m-ZrO₂, Ge–Nb defect pair (Ge_Zr–Nb_Zr), charge 0, spin 1/2, about C1 symmetry, nucleus: Ge with 3 O at 1.84 to 1.86 Å, part of the defect and with the most spin | HSE06 (remark: this charge is never the stable one; the isotropic part lacks core polarization) | ⁷³Ge A-tensor principal component with the smallest absolute value -1038 MHz | ⁷³Ge A-tensor principal component (second largest in magnitude) -1039 MHz | principal component of A(⁷³Ge) with the largest absolute value -1085 MHz
the reaction SiCl4* → SiCl3* + Cl* on Si-terminated MnP-type RhSi(011) (axes b < a < c) precovered with 3.8 PF3 per nm², 1.58 nm² cell | harmonic transition-state theory on rev-vdW-DF2 (remark: this method missed its lab check on clean surfaces' barriers; may be too fast, as any rise to the separated fragments isn't counted) | log10 k_f(200 °C) in s⁻¹ -2.2 | log10 k_f(300 °C) in s⁻¹ 0.2 | log10 k_f(400 °C) in s⁻¹ 1.9 | log₁₀ of the reaction probability per gas-surface collision at 300 °C, without blocking by the layer -12.3